[ωB97M-V//r²SCAN+rVV10] a-SiO2 with a surface OH coverage of 4.1 per nm², reaction OH* + EtOH → OEt* + H2O (EtOH = ethanol), 1.45 nm² cell (remark: r2SCAN+rVV10 missed its lab check on barriers; a higher saddle may lie on the way; one patch of a glass that a learned potential made; the saddle covers only part of the step; the slab has a lower form): barrier height measured from the adsorbed state = 1.47 eV, transition-state level, with the zero of energy at the separated reactants = 0.51 eV
[ωB97M-V//r²SCAN+rVV10 with a CCSD(T) cluster correction] Si(100)-(2×1) passivated with one F per dimer atom (two per dimer), etch step (*Si)2(*SiF)SiF + HF(g) → (*Si)(*SiF)SiF2 + *SiH (HF breaking the Si-Si back bond), 1.18 nm² cell (remark: r2SCAN+rVV10 missed its lab check on barriers): barrier height measured from the adsorbed state = 1.85 eV, relative energy of the transition state, with the separated reactants as zero = 1.48 eV, barrier height for the reverse reaction = 2.21 eV
[r²SCAN+rVV10] a-Si2N2O with NH2, OH and NH surface densities of 1.7, 3.4 and 3.4 nm⁻², reaction AsH3 → AsH2* + H* (with the H going to the surface's N or O, opening one of the surface's Si-N bonds), 1.18 nm² cell (remark: this method missed its lab check on barriers; its edge-sharing tetrahedra may be unusually reactive; one patch of a glass that a learned potential made; the slab has a lower form): barrier height measured from the adsorbed state = 1.76 eV, transition-state level, with the zero of energy at the separated reactants = 1.43 eV
[r²SCAN+rVV10] hydroxyl-terminated monoclinic-phase ZrO2(-111) carrying 4.5 bridging OH groups per nm², etch step *Zr + *OH + HF(g) → *Zr-F + H2O(g) (HF turning OH into H2O), 1.33 nm² cell (remark: not checked against measurements; no saddle was found; the barrier from the intact adsorbed state is unknown): energy barrier from the start of the reaction path = 0.00 eV, Ea,overall (largest rise from any state to a later one, incl. desorption) = 1.27 eV